| crystal | symmetry | system | method | result |
|---|---|---|---|---|
| Li₃LaSb₂ (lithium lanthanum antimonide) | P3̄m1, No. 164 | - | r2SCAN | lattice thermal conductivity along a at 300 K by the Boltzmann equation in r2SCAN 3.96 W/(m K); lattice thermal conductivity along b at 300 K by the Boltzmann equation in r2SCAN 3.96 W/(m K); lattice thermal conductivity along c at 300 K by the Boltzmann equation in r2SCAN 3.19 W/(m K); free path beyond which half of the heat is carried at 300 K by the Boltzmann equation in r2SCAN 38.9 nm; mean lattice thermal conductivity with one isotope of each element at 300 K by the Boltzmann equation in r2SCAN 3.73 W/(m K); share of the heat-carrying phonons' scattering that is by four-phonon collisions at 300 K by the Boltzmann equation in r2SCAN 19.3 % |
| Hf₂ZrPb intermetallic | Cmcm, No. 63 | (010) facet | r2SCAN | surface energy 1.10 J/m2 |
| Ta2NbAu2 | I4/mmm | - | r2SCAN | ratio of the second-greatest to the greatest of the three principal plasma energies 1; share of sunlight that a flat surface absorbs 45 %; transmittance of daylight through a film 10 nm thick 19 %; plasmonic quality −ε1/ε2 at 633 nm 0.00; reflectance at 633 nm 51 %; contrast of the reflectance between polarisations at 633 nm 1 points |
| antifluorite dimagnesium germanide | - | - | r2SCAN+rVV10 | volume 21.4 Å³/atom |
| Bi₆MoO₁₂ (bismuth molybdenum oxide) | R3̄, No. 148 | - | Boltzmann equation in r2SCAN | share of the lattice thermal conductivity that is tunnelling between modes at 300 K by the Boltzmann equation in r2SCAN 44.38 %; ratio of the lattice thermal conductivity in r2SCAN at 300 K in the best direction to that in the worst 1.43; lattice thermal conductivity in r2SCAN at 300 K in the worst direction 1.08 W/(m K); mean width of the phonons, as a share of their frequency, in r2SCAN at 300 K 7.8 %; mean lattice thermal conductivity at 300 K by the Boltzmann equation in r2SCAN 1.24 W/(m K) |
| KTlBr₄ (potassium thallium bromide) | Pnna, No. 52 | - | strained cells' levels (r2SCAN, without spin-orbit coupling) | holes' deformation potential 1.0 eV |
| NaZn2InTe4 | I-42m | - | HSE06 | calculated band gap 1.92 eV |
| CdZnTeSe | R3m, No. 160 | (011̄8) facet | r2SCAN | surface energy 0.35 J/m2 |